{"formula": "MgZnSe2", "sg": "P-4m2", "case": "Re substituting for Mg (Re_Mg), an ordered alloy", "xc": "HSE06", "distance from the Re atom to its nearest neighbour, Se (charge +3) [Å]": 2.34, "displacement of the Re atom from the lattice site (charge +3) [Å]": 0.01, "distance from the Re atom to its nearest neighbour, Se (charge 0) [Å]": 2.56, "displacement of the Re atom from the lattice site (charge 0) [Å]": 0.07}
{"formula": "zinc-blende ZnSe", "sg": "F-43m", "case": "Re on Zn's site", "xc": "DD-RSH-CAM", "distance from the Re atom to its nearest neighbour, Se (charge +3) [Å]": 2.34, "displacement of the Re atom from the lattice site (charge +3) [Å]": 0.05, "distance from the Re atom to its nearest neighbour, Se (charge +2) [Å]": 2.38, "displacement of the Re atom from the lattice site (charge +2) [Å]": 0.05, "distance from the Re atom to its nearest neighbour, Se (charge +1) [Å]": 2.41, "displacement of the Re atom from the lattice site (charge +1) [Å]": 0.04}